Computed values

r²SCAN+rVV10 run on orthorhombic Ba₃Au₃As₂ in Cmcm finished: DOS at E_F = 0.26 per eV per atom
DFT (r2SCAN) run on monoclinic SrAu₂In₃ in C2/m finished: DOS at E_F = 0.38 per eV per atom
DFT (r2SCAN) run on LaHfNi2Si2 in P-3m1 finished: DOS at E_F = 0.52 per eV per atom
r²SCAN+rVV10 run on cubic BiSb₄S₈ in F-43m finished: DOS at E_F = 0.72 per eV per atom
DFT (r2SCAN) run on rhombohedral BaPtCuGa in R3m finished: DOS at E_F = 0.55 per eV per atom
DFT (r2SCAN) run on Ta11Nb4B20 in Immm finished: DOS at E_F = 0.25 per eV per atom
DFT (r2SCAN) run on orthorhombic Mg₃CuGe₂ in Pnma finished: DOS at E_F = 0.33 per eV per atom
DFT (r2SCAN) run on tetragonal Y₃W₂N₆ in I4/mmm finished: DOS at E_F = 0.21 per eV per atom
DFT (r2SCAN) run on tetragonal Ni₈In₂As in P4/mmm finished: DOS at E_F = 0.63 per eV per atom
DFT (r2SCAN) run on tetragonal Cu₅GaP in P4/mmm finished: DOS at E_F = 0.29 per eV per atom
DFT (r2SCAN) run on orthorhombic Ce₃B₂N₄ in Immm finished: DOS at E_F = 0.63 per eV per atom
DFT (r2SCAN) run on monoclinic Ag₈ZnAl₂ in C2/m finished: DOS at E_F = 0.24 per eV per atom